DFT results

| compound | space group | system | functional | remark | result |
|---|---|---|---|---|---|
| hexagonal molybdenum monocarbide (MoC) | P-6m2, hexagonal | Os diffusion by exchange with a vacancy, at a Mo lattice site with a paired Mo vacancy, rich limits bounded by the pure elements or by spontaneously forming vacancies, no competing compounds included | PBEsol on r2SCAN geometries | the same calculation in r2SCAN missed its lab check; diffusion in real samples may be far faster | activation energy of diffusion with equilibrium vacancies (Mo-rich) 9.55 eV; activation energy of diffusion with equilibrium vacancies (C-rich) 9.10 eV |
| orthorhombic rhodium silicide (RhSi) | Pnma, orthorhombic | Mn diffusion by exchange with a vacancy, Rh sublattice, paired with V_Rh, lattice parameters b < a < c, rich limits at the elemental references or the onset of spontaneous vacancy formation, other compounds not considered | DFT (r2SCAN) | this method missed its lab check; an upper bound; diffusion in real samples may be far faster | activation energy of diffusion with equilibrium vacancies (Rh-rich) 5.77 eV; activation energy of diffusion with equilibrium vacancies (Si-rich) 4.08 eV |
| cubic ruthenium monosilicide (RuSi) | Pm-3m, cubic | Al diffusion by exchange with a vacancy, at a Si lattice site with a paired Si vacancy, rich limits bounded by the pure elements or by spontaneously forming vacancies, no competing compounds included | RPBE on r2SCAN geometries | the same calculation in r2SCAN missed its lab check; diffusion in real samples may be far faster | activation energy of diffusion with equilibrium vacancies (Ru-rich) 2.41 eV; activation energy of diffusion with equilibrium vacancies (Si-rich) 2.88 eV |
| cubic trimolybdenum silicide (Mo3Si) | Pm-3n, cubic | vanadium diffusion by exchange with a vacancy, at a Mo lattice site with a paired Mo vacancy, rich limits bounded by the pure elements or by spontaneously forming vacancies, no competing compounds included | optB86b-vdW on r2SCAN geometries | the same calculation in r2SCAN missed its lab check; diffusion in real samples may be far faster | activation energy of diffusion with equilibrium vacancies (Mo-rich) 5.03 eV; activation energy of diffusion with equilibrium vacancies (Si-rich) 4.62 eV |
| hexagonal molybdenum phosphide (MoP) | P-6m2, hexagonal | K diffusion by exchange with a vacancy, at a Mo lattice site with a paired Mo vacancy, rich limits bounded by the pure elements or by spontaneously forming vacancies, no competing compounds included | RPBE on r2SCAN geometries | the same calculation in r2SCAN missed its lab check; a structure wasn't relaxed in its final electronic state; an upper bound; diffusion in real samples may be far faster | activation energy of diffusion with equilibrium vacancies (Mo-rich) 5.36 eV; activation energy of diffusion with equilibrium vacancies (P-rich) 4.10 eV |
| hexagonal tungsten carbide (WC) | P-6m2, hexagonal | Rh diffusion by exchange with a vacancy, at a C lattice site with a paired C vacancy, rich limits bounded by the pure elements or by spontaneously forming vacancies, no competing compounds included | RPBE on r2SCAN geometries | the same calculation in r2SCAN missed its lab check; an upper bound; diffusion in real samples may be far faster | activation energy of diffusion with equilibrium vacancies (W-rich) 4.46 eV; activation energy of diffusion with equilibrium vacancies (C-rich) 4.86 eV |
| hexagonal tantalum disilicide (TaSi2) | P6222, hexagonal | Cr diffusion by exchange with a vacancy, at a Ta lattice site with a paired Ta vacancy, rich limits bounded by the pure elements or by spontaneously forming vacancies, no competing compounds included | RPBE on r2SCAN geometries | the same calculation in r2SCAN missed its lab check; an upper bound; a lower path may be missing; diffusion in real samples may be far faster | activation energy of diffusion with equilibrium vacancies (Ta-rich) 8.21 eV; activation energy of diffusion with equilibrium vacancies (Si-rich) 6.88 eV |
| cubic tungsten (W) | Im-3m, cubic | Hf diffusion by exchange with a vacancy, replacing tungsten, with a tungsten-site vacancy as its partner | RPBE on r2SCAN geometries | the same calculation in r2SCAN missed its lab check on differences between solutes | activation energy of diffusion with equilibrium vacancies 4.84 eV; activation energy of diffusion at a fixed vacancy concentration 1.60 eV |
| RuTi | Pm-3m | Fe migration by the vacancy mechanism, on Ti's site, paired with a vacancy of Ti, rich limits set by the pure elements or spontaneous vacancies, ignoring other compounds | RPBE on r2SCAN geometries | the same calculation in r2SCAN missed its lab check; an upper bound; diffusion in real samples may be far faster | activation energy of diffusion with equilibrium vacancies (Ru-rich) 4.48 eV; activation energy of diffusion with equilibrium vacancies (Ti-rich) 5.96 eV |
| trigonal ditantalum nitride (Ta2N) | P-31m, trigonal | Sb diffusion by exchange with a vacancy, at a Ta lattice site with a paired Ta vacancy, rich limits bounded by the pure elements or by spontaneously forming vacancies, no competing compounds included | PBEsol on r2SCAN geometries | the same calculation in r2SCAN missed its lab check; diffusion in real samples may be far faster | activation energy of diffusion with equilibrium vacancies (Ta-rich) 5.70 eV; activation energy of diffusion with equilibrium vacancies (N-rich) 4.12 eV |
| cubic aluminum (Al) | Fm-3m, cubic | Fe diffusion by exchange with a vacancy, replacing aluminum, with an aluminum-site vacancy as its partner | optB86b-vdW on r2SCAN geometries | the same calculation in r2SCAN missed its lab check on differences between solutes | activation energy of diffusion with equilibrium vacancies 1.79 eV; activation energy of diffusion at a fixed vacancy concentration 1.27 eV |
| tetragonal tungsten disilicide (WSi2) | I4/mmm, tetragonal | Be diffusion by exchange with a vacancy, at a Si lattice site with a paired Si vacancy, rich limits bounded by the pure elements or by spontaneously forming vacancies, no competing compounds included | optB86b-vdW on r2SCAN geometries | the same calculation in r2SCAN missed its lab check; may not be converged with the cell's size; diffusion in real samples may be far faster | activation energy of diffusion with equilibrium vacancies (W-rich) 2.47 eV; activation energy of diffusion with equilibrium vacancies (Si-rich) 2.93 eV |
| cubic OsAl | Pm-3m, cubic | Li diffusion by exchange with a vacancy, at an Os lattice site with a paired Os vacancy, rich limits bounded by the pure elements or by spontaneously forming vacancies, no competing compounds included | RPBE on r2SCAN geometries | the same calculation in r2SCAN missed its lab check; an upper bound; diffusion in real samples may be far faster | activation energy of diffusion with equilibrium vacancies (Os-rich) 3.76 eV; activation energy of diffusion with equilibrium vacancies (Al-rich) 3.04 eV |
| tetragonal molybdenum disilicide (MoSi2) | I4/mmm, tetragonal | Ga diffusion by exchange with a vacancy, at a Si lattice site with a paired Si vacancy, rich limits bounded by the pure elements or by spontaneously forming vacancies, no competing compounds included | RPBE on r2SCAN geometries | the same calculation in r2SCAN missed its lab check; may not be converged with the cell's size; diffusion in real samples may be far faster | activation energy of diffusion with equilibrium vacancies (Mo-rich) 2.14 eV; activation energy of diffusion with equilibrium vacancies (Si-rich) 2.83 eV |
| V2N | P-31m | Y migration by the vacancy mechanism, on V's site, paired with a vacancy of V, rich limits set by the pure elements or spontaneous vacancies, ignoring other compounds | RPBE on r2SCAN geometries | the same calculation in r2SCAN missed its lab check; diffusion in real samples may be far faster | activation energy of diffusion with equilibrium vacancies (V-rich) 4.54 eV; activation energy of diffusion with equilibrium vacancies (N-rich) 3.26 eV |
| cubic Mo3Al | Pm-3n, cubic | Mg diffusion by exchange with a vacancy, at a Mo lattice site with a paired Mo vacancy, rich limits bounded by the pure elements or by spontaneously forming vacancies, no competing compounds included | DFT (r2SCAN) | this method missed its lab check; an upper bound; diffusion in real samples may be far faster | activation energy of diffusion with equilibrium vacancies (Mo-rich) 6.15 eV; activation energy of diffusion with equilibrium vacancies (Al-rich) 5.81 eV |